Simulation summary

[r2SCAN+rVV10 shifted to the HSE06 gap] Cs4ZnP2 in R-3m, #166: n_o(589 nm) = 2.49, refractive index at 589 nm for light polarized along c = 2.96
[r2SCAN shifted to the HSE06 gap] Ba3Sc2PuO9 in P-3m1: n_o(589 nm) = 2.15, refractive index at 589 nm for light polarized along c = 2.11
[r2SCAN shifted to the HSE06 gap] Rb4OsO4 in C2/m, #12: refractive index n at 25° from [100] (λ = 589 nm) = 1.81, refractive index n at 17° from [010] (λ = 589 nm) = 2.01, RI at 589 nm (46° from the c axis) = 2.02
[r2SCAN+rVV10 shifted to the HSE06 gap] RbGdZnTe3 in Cmcm, #63: refractive index at 589 nm for light polarized along a = 3.01, refractive index at 589 nm for light polarized along b = 2.69, refractive index at 589 nm for light polarized along c = 2.95
[r2SCAN+U shifted to the HSE06 gap] CaLaMnNbO6 in Pc, #7: RI at 589 nm (18° from the c axis) = 2.18, refractive index n at 18° from [100] (λ = 589 nm) = 2.21, refractive index n at 4° from [010] (λ = 589 nm) = 2.21
[r2SCAN shifted to the HSE06 gap] LuYO2(O2) in Cm, #8: refractive index at 589 nm for light polarized along b = 1.89, RI at 589 nm (32° from the c axis) = 1.89, refractive index n at 26° from [100] (λ = 589 nm) = 2.04
[r2SCAN+U shifted to the HSE06 gap] Ca2CoF7 in Pnma, #62: refractive index at 589 nm for light polarized along a = 1.55, refractive index at 589 nm for light polarized along b = 1.50, refractive index at 589 nm for light polarized along c = 1.53
[r2SCAN+U+rVV10 shifted to the HSE06 gap] Rb2CaCrCl6 in I4/mmm, #139: n_o(589 nm) = 1.68, refractive index at 589 nm for light polarized along c = 1.66
[r2SCAN+rVV10 shifted to the HSE06 gap] Tl4ScCl7 in C2/m, #12: RI at 589 nm (25° from the c axis) = 2.02, refractive index at 589 nm for light polarized along b = 2.05, refractive index n at 40° from [100] (λ = 589 nm) = 2.12
[r2SCAN shifted to the HSE06 gap] CuCrS2 in R3m, #160: n_o(589 nm) = 3.71, refractive index at 589 nm for light polarized along c = 4.12
[r2SCAN+rVV10 shifted to the HSE06 gap] Ba2MgHfS5 in Cmc21, #36: refractive index at 589 nm for light polarized along a = 2.56, refractive index at 589 nm for light polarized along b = 2.53, refractive index at 589 nm for light polarized along c = 2.38
[r2SCAN shifted to the HSE06 gap] MgCdO2 in Pmmn: refractive index at 589 nm for light polarized along a = 1.99, refractive index at 589 nm for light polarized along b = 2.08, refractive index at 589 nm for light polarized along c = 2.07
[r2SCAN shifted to the HSE06 gap] K2AuH3 in C2/c: refractive index at 589 nm nearly parallel to a* = 1.96, RI at 589 nm (5° from the c axis) = 2.11, refractive index at 589 nm for light polarized along b = 2.28
[r2SCAN+rVV10 shifted to the HSE06 gap] Li2PbTcCl8 in P-1, #2: refractive index n at 31° from [010] (λ = 589 nm) = 2.01, refractive index n at 26° from [100] (λ = 589 nm) = 2.15, RI at 589 nm (9° from the c axis) = 2.30
[r2SCAN+U shifted to the HSE06 gap] BaSn2VF8 in P-1, #2: refractive index n at 39° from [100] (λ = 589 nm) = 1.69, refractive index n at 43° from [010] (λ = 589 nm) = 1.78, index of refraction at 589 nm almost perpendicular to the ab-plane = 2.10
[r2SCAN+U+rVV10 shifted to the HSE06 gap] Co(BF4)2 in C2/c: refractive index at 589 nm normal to the bc plane = 1.39, refractive index at 589 nm for light polarized along b = 1.41, refractive index at 589 nm for light polarized along c = 1.41
[r2SCAN shifted to the HSE06 gap] SrCoZr2N4 in Cmcm, #63: refractive index at 589 nm for light polarized along a = 3.38, refractive index at 589 nm for light polarized along b = 3.00, refractive index at 589 nm for light polarized along c = 2.40
[r2SCAN+rVV10 shifted to the HSE06 gap] LiPb2BiSe4 in P2/m, #10: refractive index at 589 nm for light polarized along b = 5.08, refractive index n at 54° from [100] (λ = 589 nm) = 5.11, RI at 589 nm (35° from the c axis) = 6.61
[r2SCAN+rVV10 shifted to the HSE06 gap] BaCdP in C2/m, #12: RI at 589 nm (4° from the c axis) = 3.67, refractive index at 589 nm nearly parallel to a* = 4.27, refractive index at 589 nm for light polarized along b = 4.39
[r2SCAN+rVV10 shifted to the HSE06 gap] 2H-CrS2 in P63/mmc: n_o(589 nm) = 4.35, refractive index at 589 nm for light polarized along c = 3.44
[r2SCAN+U shifted to the HSE06 gap] Ti2VO6 in Pnnm, #58: refractive index at 589 nm for light polarized along a = 2.36, refractive index at 589 nm for light polarized along b = 2.54, refractive index at 589 nm for light polarized along c = 2.33
[r2SCAN shifted to the HSE06 gap] OsBe3 in I4/mmm: n_o(589 nm) = 4.76, refractive index at 589 nm for light polarized along c = 5.99
[r2SCAN+rVV10 shifted to the HSE06 gap] K2TlInBr4 in P2/m, #10: refractive index at 589 nm for light polarized along b = 1.98, refractive index at 589 nm for light polarized along a = 1.98, n(589 nm, E ⊥ ab) = 2.00
[r2SCAN+rVV10 shifted to the HSE06 gap] C19H11NO2RuS in P-1: refractive index n at 39° from [100] (λ = 589 nm) = 1.83, RI at 589 nm (38° from the c axis) = 2.17, refractive index n at 48° from [010] (λ = 589 nm) = 2.30